Calculated properties

ZnTe [F-43m], interstitial Ar
functional: DD-RSH-CAM
distance from the Ar atom to its nearest neighbour, Zn (charge 0): 2.75 Å